PET-OMAD-S (machine-learned potential) predicts that In substituting for Si in GeSiO4 in Cmmm (1 in 4) has a substitution energy E_sub of 6.29 eV.